Simulation summary

LDA predicts that an ultrathin sheet of PtS₂ (space group R-3m) (3 layers) has an electron affinity χ of 5.0 eV.
AM05 predicts that AlZn15S10Te6 (space group P1) (remark: doubtful) has a largest atomic spin magnetic moment of 0.018 μB.
r2SCAN predicts that a neutral Se vacancy (next to 3 Ga and 3 In) in In4GaTe3Se2 (space group Cm) (30-atom cell) has an electronic DOS in a window of about ±0.4 eV centered on the Fermi energy of 0.341 states/eV per atom.
r2SCAN gives the Bi_Se defect in ordered AgIn₀.₅Ga₀.₅SeTe (space group C2) (1 in 8) a net μ_spin per cell of 1 μB and a largest atomic spin magnetic moment of 0.257 μB.
r2SCAN gives Ta substituting for Cu in L12 PdCu3 (space group Pm-3m) (1 in 24) an electronic DOS in a window of about ±0.4 eV centered on the Fermi energy of 0.292 states/eV per atom.
r2SCAN gives the (010) Fr₂I₅Tl₃ surface (space group C2/m) (7.6 Å film) an E_vac − E_VBM of 4.9 eV.
r2SCAN gives a neutral Cr-on-Al antisite (next to 11 Al and 1 Cr) in CrAl8 (space group I4/mmm) (27-atom cell, Cr-rich) a defect formation energy of -0.3 eV.
vdW-DF-C09 gives Zr substituting for Nb (site 3 of 3) in Nb5Ru6Pt (space group C2/m) (1 in 10) an electronic DOS in a window of about ±0.4 eV centered on the Fermi energy of 0.739 states/eV per atom.
r2SCAN+D3(BJ)-ATM predicts that the (001) CuSSc₂ surface (space group Cmcm) (11.2 Å film) has a surface formation energy of 1.6 J/m2.
HSE06 gives the Mn_Al defect in AlCNb₂ MAX phase (1 in 8) a ΔE_sub of 1.2 eV.
rev-vdW-DF2 predicts that a (100) film of SrAg2GaS4 (about 10 Å thick (on the ordered crystal's own axes)) has an E_vac − EF of 6.1 eV.
r2SCAN gives the V_La (q = 0) defect (next to 2 Au and 5 Pt) in AuLa₄Pt₃ (space group Pmm2) (32-atom cell) an average displacement of first-nearest-neighbor atoms away from the defect site of 0.131 Å and a displacement d_max of the most displaced host atom of 0.265 Å.